Computed values

compound & space group & method & formation energy [eV/atom] \\
\hline
trigonal Nb$_{3}$LiO$_{8}$ & No. 157 & HSE06 & -2.65 \\
L21 SnNi$_{2}$Mg & - & r2SCAN & -0.23 \\
tetragonal NiNb$_{4}$P & No. 124 & r2SCAN & -0.50 \\
tetragonal Ta$_{2}$Te & No. 129 & r2SCAN+rVV10 & -0.26 \\
ThPb & Fm-3m & PBEsol & -0.26 \\
MnBr3 & R3 & r2SCAN+rVV10 & -0.92 \\
ThSb & Fm-3m & r2SCAN+rVV10 & -1.08 \\
tetragonal AlHg$_{2}$Li$_{2}$ & No. 107 & PBEsol & -0.26 \\
tetragonal AgPd$_{2}$H$_{2}$ & No. 139 & r2SCAN & -0.07 \\
cubic SnP & - & r2SCAN & 0.00 \\
trigonal Lu$_{2}$O$_{2}$S & No. 164 & HSE06 & -3.30 \\
tetragonal Pt$_{2}$Ge & No. 139 & r2SCAN+rVV10 & -0.41 \\